diamond-cubic Ge in Fd-3m, As-vacancy complex, at the measured lattice, charge 0, spin 1/2, about Cs symmetry, nucleus: Ge with 4 Ge at 2.45 to 2.46 Å, 4.18 Å from the atom with the most spin; PBEsol on HSE06 geometries (remark: probably depends on the cell's size; sensitive to the k-mesh; rough, as it's sensitive to the k-mesh; the isotropic part lacks core polarization); isotropic component of the germanium-73 hyperfine tensor -4.95 MHz; b(⁷³Ge) (hyperfine tensor with A∥ = a + 2b) -1.62 MHz